{"compound": "Au3Zr4Na2", "space_group": "#139", "method": "r²SCAN+rVV10", "mass per unit volume [g cm⁻³]": 8.19, "formation energy with respect to competing phases [meV per atom]": 54, "cohesive energy [eV/atom]": 4.54, "DOS(EF) [per eV per atom]": 0.46}
{"compound": "rock-salt BaSe", "method": "HSE06", "theoretical energy band gap [eV]": 2.81, "measured": "band gap = 3.7 eV"}
{"compound": "Ca3O4H2", "space_group": "#166", "method": "DD-r²SCANH", "theoretical energy band gap [eV]": 7.54}
{"compound": "AlBiBa2O6", "space_group": "#225", "method": "r²SCAN+rVV10", "ΔEf [eV/atom]": -2.54}
{"compound": "LaNi2Ge2", "space_group": "I4/mmm", "method": "r²SCAN+rVV10", "volume [A^3/atom]": 17.1}
{"compound": "550 °C-annealed GaAs with a GaP content of 15% and beryllium doping of 10^19.3 cm⁻³ (growth conditions: 1000 °C, anion share 0.9, 10^−1 bar hydrogen)", "method": "Our DFT code (r²SCAN)", "log₁₀(p/cm⁻³)": 19.30}
{"compound": "Pd/Pd(100) (ε = +2%, T = 400 K, F = 0.5 ML/s)", "method": "PBE hop and exchange barriers with kinetic Monte Carlo", "proportion of atoms entering the seed by place exchange [%]": 0.0}
{"compound": "GaRbF4", "space_group": "#59", "method": "NEVPT2", "position of the Cr³⁺ ⁴T_2 absorption band [eV]": 1.82, "E(⁴T_1(F)) of Cr³⁺ [eV]": 2.97}
{"compound": "Hf5ScAs6Se12", "space_group": "#157", "system": "(0001) surface plane, alternative termination", "method": "r2SCAN", "surface formation energy [J/m²]": 0.07}
{"compound": "LiPtAl2", "space_group": "Fm-3m", "method": "r2SCAN", "net magnetic moment μ [Bohr magnetons per atom]": 0.00}
{"compound": "NiLuSi3", "space_group": "#65", "system": "(1 3 1) surface plane, NM calculation", "method": "r2SCAN", "surface formation energy [J/m²]": 1.44}
{"compound": "PbCuI3", "space_group": "P63mc", "method": "r²SCAN+rVV10", "ΔEf [eV/atom]": -0.47}
{"compound": "AuYTe2", "space_group": "#166", "method": "r²SCAN+rVV10", "net magnetic moment μ [Bohr magnetons per atom]": 0.00}
{"compound": "ZnAl2Te4", "space_group": "I-42m", "method": "HSE06+D3", "theoretical lowest direct bandgap [eV]": 2.33, "mass per unit volume [g cm⁻³]": 5.17, "formation energy with respect to competing phases [meV per atom]": 5, "measured": "ZnAl2Te4 (phase not stated): density = 4.95 g/cm³"}
{"compound": "VOF3", "space_group": "#9", "system": "(1 1 -1) surface plane", "method": "r²SCAN+rVV10", "remark": "may be polar", "surface formation energy [J/m²]": 0.31}
{"compound": "Mg3PN", "space_group": "Pnma", "method": "r2SCAN", "mass per unit volume [g cm⁻³]": 2.72, "formation energy with respect to competing phases [meV per atom]": -20, "cohesive energy [eV/atom]": 3.55}
{"compound": "NV⁻ in strained 3C-SiC (ε = (+0.8, +0.8, 0)%, [¹³C] = 2.5%, [²⁹Si] = 2.5%)", "method": "r²SCAN broken-symmetry total energies", "ES − ET [eV]": 0.19}
{"compound": "RhCoO3", "space_group": "#148", "method": "r2SCAN", "volume [A^3/atom]": 9.5}
{"compound": "RhTlS2", "space_group": "#166", "method": "r2SCAN", "theoretical energy band gap [eV]": 0.00}
{"compound": "CrFeK4O8", "space_group": "#11", "method": "r2SCAN", "net magnetic moment μ [Bohr magnetons per atom]": 0.00}
{"compound": "C in Al45In3N48 at +2% strain", "method": "VASP (PBEsol, Makov-Payne)", "(+1/−1) charge transition level (CTL) depth [eV]": 0.840, "effective correlation energy U_eff [eV]": 1.00}
{"compound": "Ga2NiCe", "space_group": "#65", "method": "BEEF-vdW", "remark": "the magnetic order is undecided", "net magnetic moment μ [Bohr magnetons per atom]": 0.23}
{"compound": "Cu3PS4", "space_group": "#121", "method": "HSE06", "theoretical lowest direct bandgap [eV]": 2.29}
{"compound": "Ru2EuAs2", "space_group": "#139", "system": "face: (0 0 1)", "method": "r²SCAN, with faces that a learned potential relaxed and DFT didn't", "E_form of a 5 nm particle from MLFF-relaxed slabs not re-relaxed in DFT [eV/atom]": -0.573}